Calculated properties

cubic Fe4ScTa [F-43m, cubic], neutral antisite Ta on the Sc sublattice (Ta_Sc), 24-atom host supercell; r²SCAN; electronic density of states near the Fermi level (within about 0.4 eV): 0.625 states/eV per atom; spin polarization near EF: 10.50 %; total spin moment ms of the cell: 30.07 Bohr magnetons; largest atomic spin magnetic moment: 2.458 Bohr magnetons
rhombohedral Mo2O3 (dimolybdenum trioxide) [R-3c, rhombohedral]; r²SCAN; volume per atom: 10 A^3/atom
Ca2Pt7GaP3 [F222], Sb substituting for P (4-fold site), 1 in 12; optB88-vdW; electronic density of states near the Fermi level (within about 0.4 eV): 0.348 states/eV per atom
rhombohedral C2LiO6Sc [R-3, rhombohedral], neutral C vacancy defect (Vac_C), pure-element reservoirs, 30-atom supercell; HSE06; ΔEf: 7.9 eV
monoclinic Li3O3PS [Cm, monoclinic]; PBEsol; ⟨dNN⟩ for O: 1.555 Å; ⟨dNN⟩ for S: 2.038 Å
monoclinic Pt3Si(110), 9.1 Å thick film; PET-OMat-S (machine-learned potential); surface energy per unit area: 1.3 J m⁻²
monoclinic ordered Ba0.5Sr0.5YF5 [C2/m, monoclinic]; PBEsol; CBM effective mass: 0.63 m0
orthorhombic Cu3Pt2Zn3 [Pmmm, orthorhombic], neutral antisite Cu on the Pt sublattice (Cu_Pt), 32-atom host supercell; r²SCAN; electronic density of states near the Fermi level (within about 0.4 eV): 0.303 states/eV per atom
tetragonal Au2Ti [I4/mmm, tetragonal], substitutional Pd on the Au site (Pd_Au), 1 of 18 replaced; r²SCAN; electronic density of states near the Fermi level (within about 0.4 eV): 0.524 states/eV per atom; spin polarization near EF: 39.18 %; total spin moment ms of the cell: 4.096 Bohr magnetons; largest atomic spin magnetic moment: 0.490 Bohr magnetons
hexagonal CoMoRu2 [P-6m2, hexagonal]; PET-OMat-S (machine-learned potential); formation energy per atom: 0.1 eV per atom
B7P2As3Sb2 [R3m], Si substituting for B (next to 1 As and 3 P), 1 in 28; HSE06; calculated largest Eg near the Fermi energy: 0.466 eV; calculated E_gap (HOMO-LUMO): 0.000 eV
tetragonal Al2InN4Y [I-4, tetragonal], neutral O in an interstitial position (O_i), pure-element reservoirs, 40-atom supercell; optB86b-vdW (remark: doubtful: it includes the strain energy of another functional's geometry); ΔEf: -0.4 eV
Cs3K2LiBi2 [R-3m]; mBEEF (remark: doubtful); harmonic average of the effective mass of holes over crystal directions: 1.704 m0
tetragonal AgAs3Ca2Cu4 [P-4m2, tetragonal], neutral As vacancy defect (Vac_As) (4-fold site), 30-atom host supercell; HSE06; electronic density of states near the Fermi level (within about 0.4 eV): 0.221 states/eV per atom
CuBC4N4 [P-43m], Ru substituting for Cu, 1 in 4; r²SCAN; substitution energy: 2.4 eV
V2Mo3 [R-3m], (10-11) surface, 7.2 Å film; PBEsol; electronic density of states near the Fermi level (within about 0.2 eV): 1.147 states/eV per atom
orthorhombic ordered AlAs0.5Sb0.5(110) [Amm2, orthorhombic], 7.7 Å thick film; N12-SX (remark: doubtful: it includes the strain energy of another functional's geometry); surface energy per unit area: 0.3 J m⁻²
Rh5Ni4 [I4/mmm], (101) surface, 13.2 Å film; PBEsol; magnetic moment per atom: 0.3 μB/atom
rhombohedral MgSe2 [R-3m, rhombohedral], neutral antisite Se on the Mg sublattice (Se_Mg), selenium-rich, 24 atoms/cell; r²SCAN (remark: doubtful: the cell's symmetry or starting geometry may have kept it from a lower structure); ΔEf: 2.0 eV
tetragonal FNdSe [P4/nmm, tetragonal]; PBEsol+SOC; largest atomic spin magnetic moment: 2.865 Bohr magnetons; largest magnitude of the atomic orbital moment μL: 1.937 Bohr magnetons
orthorhombic Ba3O7Sn2 [Cmmm, orthorhombic], substitutional Cl on the O site (Cl_O) (site 4 of 4), 1 of 14 replaced; HSE06; calculated largest Eg near the Fermi energy: 2.083 eV; calculated E_gap (HOMO-LUMO): 0.000 eV
tetragonal Ge2LaNiZn [I-4m2, tetragonal]; r2SCAN+rVV10; electronic density of states near the Fermi level (within about 0.2 eV): 0.281 states/eV per atom
tetragonal CuRhSi2Zr(100) [I-4m2, tetragonal], 5.6 Å thick film; PBEsol; electronic density of states near the Fermi level (within about 0.2 eV): 0.928 states/eV per atom
hexagonal IORb3 [P6_3/mmc, hexagonal], neutral I vacancy defect (Vac_I), pure-element reservoirs, 30-atom supercell; LDA (remark: doubtful: it includes the strain energy of another functional's geometry); ΔEf: 4.0 eV